Computed values

[DD-RSH-CAM] α-arsenic selenide, ruthenium on the arsenic site (RuAs), 4e Wyckoff site, 3 Se neighbours, mean distance 2.42 Å (remark: this charge state isn't settled): nearest-neighbor Ru-Se distance (charge state +1) = 2.31 Å, magnitude of the Ru displacement from its lattice site for defect charge +1 = 0.33 Å, nearest-neighbor Ru-Se distance (charge state 0) = 2.34 Å, magnitude of the Ru displacement from its lattice site for defect charge 0 = 0.33 Å, nearest-neighbor Ru-Se distance (charge state -1) = 2.39 Å, magnitude of the Ru displacement from its lattice site for defect charge -1 = 0.45 Å